Al(CH3) adlayer on the Al-terminated NiAl(100) surface, 1.0 nm² cell; RPBE//rev-vdW-DF2 (remark: not checked against measurements); mean energy of formation per adsorbate from Al(s), CH4(g) and H2(g) at 9.0 per nm² 0.43 eV; mean energy of formation per adsorbate from Al(s), CH4(g) and H2(g) at 10.0 per nm² 0.71 eV